DFT results

crystal  space group  system  theory  remark  result
tetragonal Al<sub>2</sub>PbS<sub>4</sub>  I422  -  vdW-DF2  without LO-TO splitting  highest optical phonon frequency at Γ 476 1/cm
hexagonal CsSbSr  P6<sub>3</sub>/mmc  -  r2SCAN  -  electron band mass 0.38 m_0
Ta4CuAgGa2  Pm  -  HSE06  -  computed band-gap energy 0.00 eV
cubic AlCo<sub>2</sub>Si  Fm-3m  opposite spins on successive (110) layers  rVV10  -  near-Fermi-level density of states (DOS, window half-width ≈ 0.4 eV) 0.772 states/eV per atom; maximum site-projected spin moment 0.000 μ_B; ΔE vs. the FM-initialized calculation 51.60 meV per Co atom